Computed values

When a Ga atom (with a share of the trapped electrons; neighbours O at 1.84, 1.90 and 1.93 Å; nearest metal Zn at 2.34 Å; 1.7 Å from the defect) at an O vacancy (charge 0; the missing O was bonded to 2 Ga and 3 Zn; nearest metals Zn at 1.7 Å, Ga at 1.7 Å, Ga at 2.3 Å, Zn at 2.4 Å and Zn at 2.5 Å) in low-density non-crystalline InGaZnO4 (mass density 5.53 g/cm³) is calculated with r2SCAN (remark: a learned potential made the glass), the number of s electrons gained within the atom's sphere on introducing the defect is 0.07.
We ran r²SCAN+rVV10 on the reaction Si-F + HBr → Si-Br + HF of one molecule with one Si-F bond in fluorosilicate glass (SiOF) with 7 atomic percent fluorine (model composition Si36F8O68) (at one 1.57 Å bond picked as typical, with the attacked Si bonded to 1 F and 3 O, and the leaving F to 1 Si, in the product) (remark: the glass is a bond-switching model) and found that its Bader effective charge of the Si being attacked is 3.15 e and its Bader charge on the Br atom of the molecule is -0.67 e.
We ran PBEsol on r²SCAN+rVV10 geometries on a theta-Al2O3 (001) slab model (space group C2/m, 6 cation layers, no substrate) (11.8 × 2.9 × 5.6 Å cell setting, -2% equibiaxial strain, adsorbate-free) (remark: not checked against measurements) and found that its surface energy γ (mean of both faces, relative to the equally strained crystal) is 2.03 J/m^2, its energy relative to the bulk α (corundum, R-3c) phase without strain is 474.8 meV per cation, its energy of the equally strained crystal that it was cut from relative to the bulk α (corundum, R-3c) phase without strain is 128.4 meV per cation and its abs. face-to-face vacuum-level offset is 0.00 eV.
When the gas-phase reaction BH2(iBu) → BH3 + Me2C=CH2 is calculated with ωB97M(2)//ωB97M-V (remark: the same calculation in ωB97M-V missed its lab check; the saddle lies below the separated products), the one-step enthalpic barrier at 298 K is 62.8 kJ mol⁻¹.
When the Σ3 (77-2)/(1 1 10)[1-10] asymmetric tilt grain boundary in bcc Mo is calculated with LAK + Landauer transport (remark: the same calculation in r2SCAN missed its lab check; may not be converged), the areal resistance is 0.955 fΩ m², the mean electron reflection probability for incidence from the (77-2) grain is 51.3 %, the mean electron reflection probability for incidence from the (1 1 10) grain is 53.9 % and the Landauer conductance per unit area is 0.5512 ×10¹⁵ S/m².
When monoclinic (P21/c) ZrO2 with N on 3.12% of the anion sites and compensating vacancies on 1.56% of the O sites (clamped to the polar phase's (111) plane at +2% biaxial strain, in its own lowest orientation, Zr32O61N2 cell) is calculated with PBEsol (remark: not checked against measurements), the orientationally averaged static dielectric constant, clamped cell is 22.0, the clamped out-of-plane static dielectric constant, long axis tilted ~55° and 2-fold axis ~55° from the film normal, the normal lying within the obtuse angle is 22.4, the mean optical dielectric constant is 5.56, the lowest eigenvalue of the clamped static dielectric tensor is 18.7, the intermediate principal component of the static permittivity tensor (clamped) is 23.3 and the largest eigenvalue of the static dielectric tensor at fixed strain is 24.1.
We ran optB88-vdW//rev-vdW-DF2 on RuO2(ads) → RuO(ads) + O(ads) on Ru(0001) at a C precoverage of 3.9 nm⁻² (supercell area of 1.02 nm²) (remark: the same calculation in rev-vdW-DF2 missed its lab check on clean surfaces' barriers; the search may have missed a lower arrangement of the layer) and found that its energy barrier for the surface reaction from the adsorbed initial state is 0.37 eV.
When an N atom (in a molecule with no bond to the surface; bonded to 2 H and N; accepting an H bond from O; one of 2 alike) of intact adsorbed N2H4 on low-cristobalite SiO2 (101) facet terminated by single silanols at 4.9/nm² (surface coverage 0.61 nm⁻²) is calculated with HSE06 ΔSCF on r²SCAN+rVV10 geometries (remark: its lab check passed, but had no case like this), the N 1s binding energy (referenced to the vacuum level of the adsorbate-free surface, calibrated to one measured line) is 406.77 eV.
When t-ZrO2 (P42/nmc) (pinned to the (011) surface mesh of the polar phase at -2% biaxial strain, own lowest-energy film orientation) is calculated with PBEsol (remark: the same calculation in r2SCAN+rVV10 missed its lab check; functionals disagree widely), the orientationally averaged static dielectric constant, clamped cell is 58.4, the static κ normal to the film at fixed strain, in-plane fourfold axis is 113.4, the lowest eigenvalue of the clamped static dielectric tensor is 19.8, the intermediate principal component of the static permittivity tensor (clamped) is 41.8 and the largest eigenvalue of the static dielectric tensor at fixed strain is 113.4.
When gaseous Ti(OH) (name: hydroxotitanium) is calculated with ωB97M-V//ωB97X-D3(BJ) (remark: a ground state's spin is unsure), the energy of the optimised cation relative to the vertically ionised molecule is -0.08 eV and the ΔE_relax (anion, neutral geometry → anion geometry) is -0.05 eV.
When the reaction Ir(acac)(CO)2* → Ir(CH3C(O)CC(CH3)O)(CO)2* + H* on Ir(111) precovered with 7.4 Si per nm² (1.61 nm² cell, acac: acetylacetonate) is calculated with rev-vdW-DF2 (remark: this method missed its lab check on clean surfaces' barriers), the energy barrier for the surface reaction from the adsorbed initial state is 1.28 eV, the ETS relative to the gas-phase reactant is -0.76 eV and the ETS(covered) − ETS(clean), both relative to the gas phase is 1.20 eV.
We ran r2SCAN on an O atom (bonded to 1 In and 3 Zn at 1.92 to 2.07 Å) in amorphous InGaZnO_x (In/Ga/Zn molar ratio 2/1/2) (quenched structure 1, no defects) (remark: such values missed their lab check; a learned potential made the glass; the sign means little, as η is near 1) and found that its electric quadrupole coupling constant C_Q of the O-17 nucleus is -1.50 MHz and its ηQ is 0.91.
We ran PBEsol (partly with r²SCAN force constants) + T-matrix and Boltzmann transport on Nb at the Zn position (Nb_Zn) in ZnO (zinc oxide) (+3 charge state, 1 × 10²⁰ defects per cm³, excluding phonon scattering by free carriers) (remark: the same calculation in r2SCAN missed its lab check on dopants that give free carriers; the defect's scattering is probably a little low; the change in the bonds probably reaches beyond the atoms calculated; the longest shear waves are probably too slow) and found that its average inverse relaxation time for phonon-defect scattering at 0.5 THz is 0.32 ns⁻¹ and its average inverse relaxation time for phonon-defect scattering at 1 THz is 3.3 ns⁻¹.
We ran ωB97M-V/C-PCM//B3LYP-D4 on hydrolytic cleavage of the tin–oxygen bond of the SnO2 model compound Sn(OH)3-OSn(OH)3 facilitated by aqueous NH3 (extra explicit H2O: 3, etchant: 1 mol/L, reaction type: hydrolysis) (remark: this method missed its lab check; includes the metal's uptake of water; the metal may hold too few waters; forms with a further bridge, which can be much lower, were left out) and found that its Gibbs free energy of association of the separated reactants into the reactant complex at 25 °C is -106.6 kJ mol⁻¹, its ΔG‡ (Sn–O cleavage, 25 °C, vs. separated reactants) is -69.7 kJ mol⁻¹ and its ΔG of the product complex vs. separated reactants (25 °C) is -68.4 kJ mol⁻¹.
When the gas-phase dissociative ionization e⁻ + GaMe2I → GaMeI + CH3⁺ + 2 e⁻ is calculated with CCSD(T)//ωB97X-D3(BJ) (remark: not checked against measurements), the reaction threshold energy from thermochemistry at 0 K is 12.97 eV.
We ran r²SCAN+rVV10 on the etch step HF(g) → F (on 1 Mo) + H (on 2 Mo) (HF splitting its H-F bond, starting over Mo and S) on monolayer MoS2, with one top S in 16 missing (1.40 nm² cell) (remark: not checked against measurements) and found that its forward barrier from the adsorbed state is 0.50 eV, its transition-state energy relative to the separated reactants is 0.27 eV and its energy barrier for the reverse reaction is 0.41 eV.
We ran r²SCAN+rVV10 on rev-vdW-DF2 geometries on an ordered monolayer of the alcohol C12H26O (R-OH → RO* + H*, R = dodecyl, H* on a surface anion) on bare (001)-oriented monoclinic WO3 surface (remark: this kind of calculation missed its lab check; at one density or more, protons moved, so the layer isn't quite the equation's product) and found that its grafting density that minimizes the energy per molecule (candidates 1.84 and 3.69) is 3.69 molecules/nm².
We ran r²SCAN-D4//ωB97X-D3(BJ) on gaseous Ir(C2H4)2 (name: bis(ethylene)iridium) (remark: not checked against measurements) and found that its VIE is 7.47 eV, its EA (adiabatic) is 0.82 eV and its anion VDE is 1.28 eV.
When Rh_Ti substitutional defect in amorphous Ti47N33O20 (averaged over the different sites) is calculated with r2SCAN (remark: a learned potential made the glass), the QB(Rh) is 0.07 e, the volume assigned to rhodium by Bader partitioning of the charge density is 15.7 Å3, the μ(Rh) is 0.0 Bohr magnetons and the minimum interatomic distance to Rh is 2.04 angstrom.
We ran r²SCAN + harmonic transition-state theory on a near-interface Ge dangling bond with three Ge–Si back bonds in the SiO2/unstrained Si0.75Ge0.25(001) system (0.5 Å into the Si0.75Ge0.25 from interface 2, total charge 0, reaction: Ge• + H2 → Ge-H + H) (remark: one path at one site in one model; a doubtful saddle; no saddle lies above both ends; only H's modes are counted; no tunnelling; the same calculation in HSE06 missed its lab check) and found that its H/D KIE for the forward step at 125 °C is 4.1 and its H/D KIE for the forward step at 400 °C is 2.7.
When Zn diffusing interstitially in ZrN (zirconium nitride) (space group Fm-3m) is calculated with optB86b-vdW on r²SCAN geometries (remark: not checked against measurements), the Em (3D) is 1.90 eV, the dissolution energy of Zn at the rate-limiting saddle point (reference: bulk zinc) is 9.90 eV, the energy of the true interstitial relative to the lowest-energy configuration, in which it occupies a host site is 0.74 eV and the migration barrier for purely interstitial diffusion, without occupying a host lattice site is 1.16 eV.
When wurtzite GaN with Zn on 16.7% of the cation sites and Zr on 16.7% of the cation sites ((0001) film at 0% biaxial strain, one quasi-random Ga32Zn8Zr8N48 cell) is calculated with r2SCAN (remark: not checked against measurements), the static k value perpendicular to the c-axis at fixed strain is 11.37 and the static dielectric constant parallel to c at constant strain, ε∥^S is 14.95.
We ran LAK on r²SCAN geometries on an O atom (bonded to 4 In; 3.27 Å from the defect) at interstitial H (charge +1; as a hydroxyl; nearest metals Ga at 2.4 Å, In at 2.6 Å, In at 2.9 Å, In at 3.1 Å and In at 3.3 Å) in amorphous InGaZnO_x (In/Ga/Zn molar ratio 10/1/1) (remark: such values missed their lab check; a learned potential made the glass; includes a lasting rearrangement of the glass; the sign means little, as η is near 1) and found that its electric quadrupole coupling constant C_Q of the O-17 nucleus is -1.26 MHz.
When the gas-phase reaction Si2Cl6 + NH3 → SiCl3(NH2) + SiHCl3 is calculated with CCSD(T)//PBE0-D3(BJ) (remark: not checked against measurements), the 298 K reaction enthalpy is -76.3 kJ mol⁻¹.
We ran r²SCAN+rVV10 on brookite TiO2(100) (Pbca, free-standing slab, 6 cation layers) (orientation given for a 9.2 × 5.4 × 5.1 Å bulk cell, each surface with 1 NH in place of 1 O per 28 Å²) (remark: not checked against measurements) and found that its mean d(M–NH) for surface NH bonded to 2 cations is 1.92 angstrom, its mean Bader charge qB of surface NH species shared by 2 metal centres is -0.95 e, its mean d(M–O_2c) at the surface is 1.84 angstrom, its Bader partial charge averaged over surface oxygen atoms bridging 2 cations is -1.09 e, its mean d(M–O_3c) at the surface is 1.94 angstrom and its Bader partial charge averaged over surface oxygen atoms bridging 3 cations is -1.17 e.
We ran scalar-relativistic CCSD(T) on an isolated pair of neutral P and Sc atoms (lowest electronic state found, relative to the separate atoms) (remark: not checked against measurements) and found that its pair interaction energy at an interatomic distance of 0.5 Å is 720.9 eV, its pair interaction energy at an interatomic distance of 0.6 Å is 436.1 eV, its pair interaction energy at an interatomic distance of 0.7 Å is 286.3 eV, its pair interaction energy at an interatomic distance of 0.8 Å is 189.2 eV, its pair interaction energy at an interatomic distance of 0.9 Å is 120.8 eV and its pair interaction energy at an interatomic distance of 1 Å is 76.05 eV.
When interfacial Cl in the Rh(111)/Si3N4(0001) coincidence interface (beta polymorph of Si3N4) (A = 1.56 nm² per solute, coincidence lattice of 25:3 surface meshes, azimuthal rotation 30°, Si3N4 strained by 2% and 2%) is calculated with r2SCAN (remark: not checked against measurements; an idealized interface, with no sites tried inside the Si3N4), the segregation energy at the preferred site with respect to the substitutional position in bulk Rh (negative = exothermic) is -2.34 eV.
When methanesulfonic acid adsorbed on bare TiN(100) surface (surface cell area 1.16 nm²) is calculated with transition-state theory on rev-vdW-DF2//r²SCAN+rVV10 (remark: not checked against measurements), the Arrhenius E_des for intact molecular desorption at 250 °C is 0.71 eV, the log10 of the molecular desorption rate constant in s⁻¹ at 150 °C is 8.6, the log10 of the molecular desorption rate constant in s⁻¹ at 250 °C is 10.2, the log10 of the molecular desorption rate constant in s⁻¹ at 350 °C is 11.3 and the log10 of the molecular desorption rate constant in s⁻¹ at 450 °C is 12.1.
When a Zn atom (neighbours O at 1.92, 1.93, 1.95 and 2.23 Å; nearest metal Ga at 2.93 Å; 3.97 Å from the defect) at an O vacancy (charge +1; the missing O was bonded to 3 Ga; nearest metals Ga at 1.5 Å, Ga at 2.0 Å, Ga at 2.9 Å, Zn at 3.4 Å and Ga at 3.5 Å) in amorphous Ga-Zn oxide (Ga:Zn = 2:1) is calculated with LAK on r²SCAN geometries (remark: a learned potential made the glass; this form is never the stable one in HSE06), the s-projected atomic spin population (PAW sphere) is 0.002 electrons, the p-projected spin density integrated over the atomic PAW sphere is 0.002 electrons and the net spin of d character in the atom's projector augmented-wave sphere is 0.001 electrons.
When interstitial Ag in 4H-SiC (space group P63mc) (net spin 1 μB at charge 0 and 0 μB at charge -1, in a metastable form at charge -1) is calculated with DD-r²SCAN (remark: one charge is never the lowest (negative U); such values missed their lab check), the free-to-bound emission linewidth at 0 K (hole capture in charge state -1) is 0.39 eV.
When Sb on Si's site next to interstitial N in diamond cubic Si (space group Fd-3m) (charge 0, atom: Sb with 4 Si at 2.54 to 2.78 Å, part of the defect) is calculated with HSE06 ΔSCF on r²SCAN geometries (remark: such values missed their lab check, which had only other elements; one k-point can split like atoms by about 0.3 eV), the Sb 3d BE shift referenced to the antimony-on-silicon defect with charge +1 is -0.97 eV.
We ran RPBE + defect scattering theory on off-center substitutional Cl at the Zr site in Al3Zr (zirconium trialuminide) (space group I4/mmm) (D0_23 structure) (remark: not checked against measurements) and found that its average residual resistivity per at.% over crystal directions, dilute limit is 55.5 μΩ cm per at.%.